{"compound": "Hf2Zr3Ga", "space_group": "P4/mmm, tetragonal", "method": "PBEsol", "basal-plane ρλ [10⁻¹⁶ Ω m²]": 8.467, "ρ0λ along c [10⁻¹⁶ Ω m²]": 18.95, "νH": 0.329, "speed of sound (longitudinal, polycrystalline) [km s⁻¹]": 4.162, "aggregate shear-wave velocity VS [km s⁻¹]": 2.102, "Debye temperature derived from elastic moduli [K]": 255.2}
{"compound": "MgRh5", "space_group": "P-62m", "method": "PBEsol", "basal-plane ρλ [10⁻¹⁶ Ω m²]": 15.03, "ρ0λ along c [10⁻¹⁶ Ω m²]": 12.91, "νH": 0.300, "speed of sound (longitudinal, polycrystalline) [km s⁻¹]": 5.727, "aggregate shear-wave velocity VS [km s⁻¹]": 3.060, "Debye temperature derived from elastic moduli [K]": 423.5}
{"compound": "AuAg3", "space_group": "P-6m2, hexagonal", "method": "PBEsol", "basal-plane ρλ [10⁻¹⁶ Ω m²]": 7.904, "ρ0λ along c [10⁻¹⁶ Ω m²]": 10.66}
{"compound": "α-Ti", "space_group": "P63/mmc", "system": "-1% uniaxial strain along [0001]", "method": "r²SCAN", "basal-plane ρλ [10⁻¹⁶ Ω m²]": 12.59, "ρ0λ along c [10⁻¹⁶ Ω m²]": 10.49, "strain energy Es [meV per atom]": 0.810, "tension-positive uniaxial stress [GPa]": -1.557}
{"compound": "LuLaC2", "space_group": "R-3m, rhombohedral", "method": "PBEsol", "basal-plane ρλ [10⁻¹⁶ Ω m²]": 9.033, "ρ0λ along c [10⁻¹⁶ Ω m²]": 7.800, "νH": 0.377, "speed of sound (longitudinal, polycrystalline) [km s⁻¹]": 4.222, "aggregate shear-wave velocity VS [km s⁻¹]": 1.877, "Debye temperature derived from elastic moduli [K]": 246.6}
{"compound": "RuCuAl4", "space_group": "P3m1, trigonal", "method": "PBEsol", "basal-plane ρλ [10⁻¹⁶ Ω m²]": 8.493, "ρ0λ along c [10⁻¹⁶ Ω m²]": 12.67, "νH": 0.266, "speed of sound (longitudinal, polycrystalline) [km s⁻¹]": 6.256, "aggregate shear-wave velocity VS [km s⁻¹]": 3.534, "Debye temperature derived from elastic moduli [K]": 478.4}
{"compound": "Y2Cu3Zn", "space_group": "R-3m, rhombohedral", "method": "PBEsol", "basal-plane ρλ [10⁻¹⁶ Ω m²]": 11.33, "ρ0λ along c [10⁻¹⁶ Ω m²]": 11.89, "νH": 0.313, "speed of sound (longitudinal, polycrystalline) [km s⁻¹]": 4.504, "aggregate shear-wave velocity VS [km s⁻¹]": 2.349, "Debye temperature derived from elastic moduli [K]": 305.4}
{"compound": "InGeTe2", "space_group": "R-3m", "system": "-1.5% biaxial strain in the (0001) plane", "method": "r²SCAN", "basal-plane ρλ [10⁻¹⁶ Ω m²]": 17.51, "ρ0λ along c [10⁻¹⁶ Ω m²]": 16.68, "mean in-plane stress σ∥ (positive = tensile) [GPa]": -1.160}
{"compound": "Zr2Sn", "space_group": "I4/mmm, tetragonal", "method": "r²SCAN", "basal-plane ρλ [10⁻¹⁶ Ω m²]": 43.44, "ρ0λ along c [10⁻¹⁶ Ω m²]": 21.33}
{"compound": "RuIn2", "space_group": "P4/mmm, tetragonal", "method": "r²SCAN", "basal-plane ρλ [10⁻¹⁶ Ω m²]": 10.97, "ρ0λ along c [10⁻¹⁶ Ω m²]": 14.79}
{"compound": "AuSn2In", "space_group": "P4/mmm", "method": "PBEsol", "basal-plane ρλ [10⁻¹⁶ Ω m²]": 8.663, "ρ0λ along c [10⁻¹⁶ Ω m²]": 8.730, "νH": 0.449, "speed of sound (longitudinal, polycrystalline) [km s⁻¹]": 2.834, "aggregate shear-wave velocity VS [km s⁻¹]": 0.861, "Debye temperature derived from elastic moduli [K]": 102.3}
{"compound": "HfGe", "space_group": "P63/mmc", "system": "started as NiAs type", "method": "r²SCAN", "basal-plane ρλ [10⁻¹⁶ Ω m²]": 24.73, "ρ0λ along c [10⁻¹⁶ Ω m²]": 22.20, "energy relative to the Fm-3m phase [meV per atom]": 104.7}
{"compound": "ScZrAl", "space_group": "P4/nmm, tetragonal", "method": "PBEsol", "basal-plane ρλ [10⁻¹⁶ Ω m²]": 14.76, "ρ0λ along c [10⁻¹⁶ Ω m²]": 51.56, "νH": 0.274, "speed of sound (longitudinal, polycrystalline) [km s⁻¹]": 5.799, "aggregate shear-wave velocity VS [km s⁻¹]": 3.237, "Debye temperature derived from elastic moduli [K]": 393.2}
{"compound": "Ag", "space_group": "Fm-3m, cubic", "system": "+3% biaxial strain in the (111) plane, other dimensions held", "method": "LDA", "basal-plane ρλ [10⁻¹⁶ Ω m²]": 8.920, "ρ0λ along c [10⁻¹⁶ Ω m²]": 8.681}
{"compound": "Hf3Ni", "space_group": "P4/mmm, tetragonal", "method": "r²SCAN", "basal-plane ρλ [10⁻¹⁶ Ω m²]": 11.45, "ρ0λ along c [10⁻¹⁶ Ω m²]": 11.16}
{"compound": "Zr2GaC", "space_group": "R3m, rhombohedral", "method": "r²SCAN", "basal-plane ρλ [10⁻¹⁶ Ω m²]": 14.17, "ρ0λ along c [10⁻¹⁶ Ω m²]": 73.22}
{"compound": "SrTiPt", "space_group": "P4/nmm, tetragonal", "method": "PBEsol", "basal-plane ρλ [10⁻¹⁶ Ω m²]": 11.13, "νH": 0.299, "speed of sound (longitudinal, polycrystalline) [km s⁻¹]": 3.466, "aggregate shear-wave velocity VS [km s⁻¹]": 1.854, "Debye temperature derived from elastic moduli [K]": 213.3}
{"compound": "LaCuZn2", "space_group": "R3m, rhombohedral", "method": "r²SCAN", "basal-plane ρλ [10⁻¹⁶ Ω m²]": 12.47, "ρ0λ along c [10⁻¹⁶ Ω m²]": 18.67}
{"compound": "SrCaCuGa", "space_group": "R3m, rhombohedral", "method": "r²SCAN", "basal-plane ρλ [10⁻¹⁶ Ω m²]": 17.88, "ρ0λ along c [10⁻¹⁶ Ω m²]": 18.96}
{"compound": "BaAg2PtAu", "space_group": "I4mm, tetragonal", "method": "PBEsol", "basal-plane ρλ [10⁻¹⁶ Ω m²]": 23.48, "ρ0λ along c [10⁻¹⁶ Ω m²]": 13.24, "νH": 0.369, "speed of sound (longitudinal, polycrystalline) [km s⁻¹]": 3.182, "aggregate shear-wave velocity VS [km s⁻¹]": 1.450, "Debye temperature derived from elastic moduli [K]": 172.8}
{"compound": "ZrAuAl2", "space_group": "P4/mmm, tetragonal", "system": "on the lattice of ZrAuGa2", "method": "r²SCAN", "basal-plane ρλ [10⁻¹⁶ Ω m²]": 14.29, "ρ0λ along c [10⁻¹⁶ Ω m²]": 11.18}
{"compound": "IrPdNi2Ge2", "space_group": "P4mm, tetragonal", "method": "PBEsol", "basal-plane ρλ [10⁻¹⁶ Ω m²]": 15.91, "ρ0λ along c [10⁻¹⁶ Ω m²]": 19.51, "νH": 0.377, "speed of sound (longitudinal, polycrystalline) [km s⁻¹]": 4.955, "aggregate shear-wave velocity VS [km s⁻¹]": 2.199, "Debye temperature derived from elastic moduli [K]": 313.6}
{"compound": "SiAs", "space_group": "I4mm, tetragonal", "system": "on the lattice of GeAs", "method": "LDA", "basal-plane ρλ [10⁻¹⁶ Ω m²]": 8.306, "ρ0λ along c [10⁻¹⁶ Ω m²]": 55.90}
{"compound": "Ca2Au3", "space_group": "P-3m1", "method": "PBEsol", "basal-plane ρλ [10⁻¹⁶ Ω m²]": 20.71, "ρ0λ along c [10⁻¹⁶ Ω m²]": 16.70, "νH": 0.414, "speed of sound (longitudinal, polycrystalline) [km s⁻¹]": 2.677, "aggregate shear-wave velocity VS [km s⁻¹]": 1.028, "Debye temperature derived from elastic moduli [K]": 119.9}
{"compound": "ZrTa2Nb3", "space_group": "P4/mmm, tetragonal", "method": "PBEsol", "basal-plane ρλ [10⁻¹⁶ Ω m²]": 4.533, "ρ0λ along c [10⁻¹⁶ Ω m²]": 8.215, "νH": 0.389, "speed of sound (longitudinal, polycrystalline) [km s⁻¹]": 4.396, "aggregate shear-wave velocity VS [km s⁻¹]": 1.873, "Debye temperature derived from elastic moduli [K]": 239.3}
{"compound": "HfCuZn4", "space_group": "P6/mmm, hexagonal", "method": "PBEsol", "basal-plane ρλ [10⁻¹⁶ Ω m²]": 13.69, "ρ0λ along c [10⁻¹⁶ Ω m²]": 7.677, "νH": 0.361, "speed of sound (longitudinal, polycrystalline) [km s⁻¹]": 4.199, "aggregate shear-wave velocity VS [km s⁻¹]": 1.956, "Debye temperature derived from elastic moduli [K]": 268.4}
{"compound": "Sc2TeSe", "space_group": "P-6m2", "system": "+4.5% uniaxial strain along [0001]", "method": "PBEsol", "basal-plane ρλ [10⁻¹⁶ Ω m²]": 16.97, "ρ0λ along c [10⁻¹⁶ Ω m²]": 15.07, "strain energy Es [meV per atom]": 10.70, "tension-positive uniaxial stress [GPa]": 3.012}
{"compound": "AgGaTe2", "space_group": "R-3m, rhombohedral", "method": "r²SCAN", "basal-plane ρλ [10⁻¹⁶ Ω m²]": 13.17, "ρ0λ along c [10⁻¹⁶ Ω m²]": 14.37}
{"compound": "Ti3RuAl2", "space_group": "P4/mmm, tetragonal", "method": "PBEsol", "basal-plane ρλ [10⁻¹⁶ Ω m²]": 8.874, "ρ0λ along c [10⁻¹⁶ Ω m²]": 15.67, "νH": 0.338, "speed of sound (longitudinal, polycrystalline) [km s⁻¹]": 6.056, "aggregate shear-wave velocity VS [km s⁻¹]": 2.994, "Debye temperature derived from elastic moduli [K]": 402.1}
{"compound": "Mo2Si", "space_group": "P-3m1, trigonal", "method": "PBEsol", "basal-plane ρλ [10⁻¹⁶ Ω m²]": 8.316, "ρ0λ along c [10⁻¹⁶ Ω m²]": 5.649}
{"compound": "YC", "space_group": "R-3m, rhombohedral", "system": "on the lattice of YB", "method": "PBEsol", "basal-plane ρλ [10⁻¹⁶ Ω m²]": 8.651, "ρ0λ along c [10⁻¹⁶ Ω m²]": 80.12}
{"compound": "Zr2TaNbGe2", "space_group": "P-4m2, tetragonal", "method": "PBEsol", "basal-plane ρλ [10⁻¹⁶ Ω m²]": 15.49, "ρ0λ along c [10⁻¹⁶ Ω m²]": 30.57, "νH": 0.354}